DFT results

[r2SCAN] amorphous In-Ga-Zn-O (In:Ga:Zn = 1:3:6), O atom (bonded to 4 Zn; 3.45 Å from the defect) at interstitial H (charge -1; as a hydroxyl; nearest metals Zn at 2.5 Å, Zn at 2.5 Å, Zn at 2.6 Å, Zn at 2.8 Å and Zn at 3.0 Å) (remark: not checked against measurements; a learned potential made the glass; it may ionize in a larger cell; metals trap two of the electrons, and in HSE06 such forms are almost never as stable as charge +1; without the cell's charged background, about 0.2 eV higher per unit of positive charge; with the core hole its sign may differ): initial-state O 1s core-level binding energy shift relative to the O average in the defect-free film = -0.49 eV, change in the atom's initial-state O 1s binding energy on introducing the defect = -0.24 eV
[r2SCAN] amorphous In-Ga-Zn-O (In:Ga:Zn = 2:1:2), O atom (bonded to 1 In and 3 Ga; 2.95 Å from the defect) at an O vacancy (charge 0; the missing O was bonded to 1 In, 1 Ga and 1 Zn; nearest metals Ga at 1.6 Å, Zn at 1.6 Å, In at 2.0 Å, In at 3.5 Å and Ga at 3.6 Å) (remark: not checked against measurements; a learned potential made the glass; with the core hole its sign may differ): initial-state O 1s core-level binding energy shift relative to the O average in the defect-free film = 0.36 eV, change in the atom's initial-state O 1s binding energy on introducing the defect = -0.04 eV
[r2SCAN] a-In-Ga-O (cation ratio In:Ga = 3:1), O atom (bonded to 3 In and 1 Ga; 2.99 Å from the defect) at an O vacancy (charge +2; the missing O was bonded to 3 In and 1 Ga; nearest metals In at 2.2 Å, Ga at 2.3 Å, In at 2.3 Å, In at 2.8 Å and Ga at 3.1 Å) (remark: not checked against measurements; a learned potential made the glass; without the cell's charged background, about 0.2 eV higher per unit of positive charge; with the core hole its sign may differ): initial-state O 1s core-level binding energy shift relative to the O average in the defect-free film = 0.49 eV, change in the atom's initial-state O 1s binding energy on introducing the defect = 0.00 eV
[r2SCAN] amorphous In-Ga-Zn-O (In:Ga:Zn = 1:1:2), O atom (bonded to 2 In, 1 Ga and 1 Zn; 2.99 Å from the defect) at an O vacancy (charge 0; the missing O was bonded to 1 In, 1 Ga and 2 Zn; nearest metals Zn at 1.8 Å, Ga at 2.1 Å, In at 2.5 Å, Zn at 2.6 Å and Zn at 2.9 Å) (remark: not checked against measurements; a learned potential made the glass; with the core hole its sign may differ): initial-state O 1s core-level binding energy shift relative to the O average in the defect-free film = 0.12 eV, change in the atom's initial-state O 1s binding energy on introducing the defect = 0.06 eV
[r2SCAN] amorphous In-Ga-Zn-O (In:Ga:Zn = 2:1:1), O atom (bonded to 4 In; 2.61 Å from the defect) at an O vacancy holding two H (charge 0; as two H on metals; the missing O was bonded to 3 In and 1 Zn; nearest metals In at 2.0 Å, In at 2.2 Å, In at 2.3 Å, Zn at 3.1 Å and Ga at 3.6 Å) (remark: not checked against measurements; a learned potential made the glass; with the core hole its sign may differ): initial-state O 1s core-level binding energy shift relative to the O average in the defect-free film = 0.16 eV, change in the atom's initial-state O 1s binding energy on introducing the defect = 0.30 eV
[r2SCAN] amorphous In-Ga-Zn-O (In:Ga:Zn = 4:1:1), O atom (bonded to 3 In and 1 Zn; 3.12 Å from the defect) at an O vacancy (charge 0; the missing O was bonded to 4 In; nearest metals In at 1.6 Å, In at 2.0 Å, In at 2.2 Å, In at 2.6 Å and Ga at 3.7 Å) (remark: not checked against measurements; a learned potential made the glass; it may ionize in a larger cell; with the core hole its sign may differ): initial-state O 1s core-level binding energy shift relative to the O average in the defect-free film = 0.08 eV, change in the atom's initial-state O 1s binding energy on introducing the defect = 0.16 eV
[r2SCAN] InGaZnO4 in the amorphous phase, O atom (bonded to 2 In, 1 Ga and 1 Zn; to 2 In and 1 Ga without the defect; 3.04 Å from the defect) at interstitial H (charge -1; as a hydroxyl; nearest metals Ga at 2.5 Å, Ga at 2.5 Å, Zn at 2.6 Å, Zn at 3.0 Å and In at 3.3 Å) (remark: not checked against measurements; a learned potential made the glass; it may ionize in a larger cell; metals trap two of the electrons, and in HSE06 such forms are almost never as stable as charge +1; includes a lasting rearrangement of the glass; without the cell's charged background, about 0.2 eV higher per unit of positive charge; with the core hole its sign may differ): initial-state O 1s core-level binding energy shift relative to the O average in the defect-free film = 0.05 eV, change in the atom's initial-state O 1s binding energy on introducing the defect = 0.41 eV
[r2SCAN] amorphous In-Ga-Zn oxide (In:Ga:Zn = 1:3:2), O atom (bonded to 1 In and 2 Ga; 2.69 Å from the defect) at an O vacancy holding two H (charge 0; as two H on metals; the missing O was bonded to 2 In, 1 Ga and 1 Zn; nearest metals In at 1.6 Å, Ga at 1.8 Å, Zn at 2.7 Å, In at 3.3 Å and Ga at 3.8 Å) (remark: not checked against measurements; a learned potential made the glass; the structure isn't a minimum in HSE06; includes a lasting rearrangement of the glass; with the core hole its sign may differ): initial-state O 1s core-level binding energy shift relative to the O average in the defect-free film = -0.37 eV, change in the atom's initial-state O 1s binding energy on introducing the defect = -0.15 eV
[r2SCAN] a-In-Ga-O (cation ratio In:Ga = 1:5), O atom (bonded to 1 In and 2 Ga; 3.32 Å from the defect) at an O vacancy (charge +2; the missing O was bonded to 1 In and 2 Ga; nearest metals Ga at 2.0 Å, In at 2.4 Å, Ga at 2.5 Å, Ga at 3.4 Å and Ga at 3.7 Å) (remark: not checked against measurements; a learned potential made the glass; the structure isn't a minimum in HSE06; includes a lasting rearrangement of the glass; without the cell's charged background, about 0.2 eV higher per unit of positive charge; with the core hole its sign may differ): initial-state O 1s core-level binding energy shift relative to the O average in the defect-free film = -0.29 eV, change in the atom's initial-state O 1s binding energy on introducing the defect = -0.30 eV
[r2SCAN] amorphous In-Ga-Zn oxide (In:Ga:Zn = 10:1:1), O atom (bonded to 3 In; 2.81 Å from the defect) at an O vacancy holding one H (charge +1; as H on metal; the missing O was bonded to 3 In; nearest metals In at 2.0 Å, In at 2.3 Å, In at 2.4 Å, In at 3.1 Å and In at 3.6 Å) (remark: not checked against measurements; a learned potential made the glass; without the cell's charged background, about 0.2 eV higher per unit of positive charge; with the core hole its sign may differ): initial-state O 1s core-level binding energy shift relative to the O average in the defect-free film = -0.11 eV, change in the atom's initial-state O 1s binding energy on introducing the defect = 0.11 eV
[r2SCAN] amorphous In-Ga-Zn-O (In:Ga:Zn = 2:3:1), O atom (bonded to 2 In and 2 Ga; 3.03 Å from the defect) at interstitial H (charge +1; as a hydroxyl; nearest metals In at 2.7 Å, In at 2.8 Å, In at 2.9 Å, In at 2.9 Å and In at 3.0 Å) (remark: not checked against measurements; a learned potential made the glass; without the cell's charged background, about 0.2 eV higher per unit of positive charge; with the core hole its sign may differ): initial-state O 1s core-level binding energy shift relative to the O average in the defect-free film = 0.10 eV, change in the atom's initial-state O 1s binding energy on introducing the defect = 0.11 eV
[r2SCAN] amorphous In-Ga-Zn-O (In:Ga:Zn = 2:2:1), O atom (bonded to 1 In and 2 Ga; 3.42 Å from the defect) at interstitial H (charge -1; as H on metal; nearest metals In at 1.9 Å, In at 2.0 Å, In at 2.2 Å, Zn at 2.9 Å and Ga at 3.2 Å) (remark: not checked against measurements; a learned potential made the glass; usually not the lowest form at this charge; without the cell's charged background, about 0.2 eV higher per unit of positive charge; with the core hole its sign may differ): initial-state O 1s core-level binding energy shift relative to the O average in the defect-free film = -0.21 eV, change in the atom's initial-state O 1s binding energy on introducing the defect = 0.00 eV
[r2SCAN] amorphous In-Ga-Zn-O (In:Ga:Zn = 3:1:2), O atom (bonded to 2 In and 1 Zn; to 3 In and 1 Zn without the defect; 2.61 Å from the defect) at an O vacancy holding two H (charge 0; as two H on metals; the missing O was bonded to 2 In and 1 Ga; nearest metals Ga at 1.8 Å, In at 2.1 Å, In at 2.4 Å, Ga at 3.4 Å and Zn at 3.5 Å) (remark: not checked against measurements; a learned potential made the glass; with the core hole its sign may differ): initial-state O 1s core-level binding energy shift relative to the O average in the defect-free film = -0.77 eV, change in the atom's initial-state O 1s binding energy on introducing the defect = -0.07 eV
[r2SCAN] a-Ga-Zn-O (cation ratio Ga:Zn = 5:1), O atom (bonded to 3 Ga; to 3 Ga and 1 Zn without the defect; 3.78 Å from the defect) at interstitial H (charge -1; as a hydroxyl; nearest metals Ga at 2.3 Å, Zn at 2.8 Å, Ga at 3.0 Å, Ga at 3.1 Å and Ga at 3.1 Å) (remark: not checked against measurements; a learned potential made the glass; metals trap two of the electrons, and in HSE06 such forms are almost never as stable as charge +1; without the cell's charged background, about 0.2 eV higher per unit of positive charge; with the core hole its sign may differ): initial-state O 1s core-level binding energy shift relative to the O average in the defect-free film = -0.23 eV, change in the atom's initial-state O 1s binding energy on introducing the defect = -0.33 eV
[r2SCAN] a-In-Ga-O (cation ratio In:Ga = 1:1), O atom (bonded to 3 In; 2.68 Å from the defect) at an O vacancy holding one H (charge +1; as H on metal; the missing O was bonded to 4 In; nearest metals In at 2.2 Å, In at 2.3 Å, In at 2.4 Å, In at 2.5 Å and In at 3.7 Å) (remark: not checked against measurements; a learned potential made the glass; without the cell's charged background, about 0.2 eV higher per unit of positive charge; with the core hole its sign may differ): initial-state O 1s core-level binding energy shift relative to the O average in the defect-free film = -0.34 eV, change in the atom's initial-state O 1s binding energy on introducing the defect = 0.03 eV
[r2SCAN] amorphous In-Ga-Zn-O (In:Ga:Zn = 2:1:3), O atom (bonded to 1 In, 1 Ga and 2 Zn; 3.01 Å from the defect) at an O vacancy (charge +2; the missing O was bonded to 2 In, 1 Ga and 1 Zn; nearest metals In at 2.4 Å, In at 2.5 Å, Zn at 2.6 Å, Ga at 2.8 Å and Zn at 2.9 Å) (remark: not checked against measurements; a learned potential made the glass; without the cell's charged background, about 0.2 eV higher per unit of positive charge; with the core hole its sign may differ): initial-state O 1s core-level binding energy shift relative to the O average in the defect-free film = 0.30 eV, change in the atom's initial-state O 1s binding energy on introducing the defect = 0.01 eV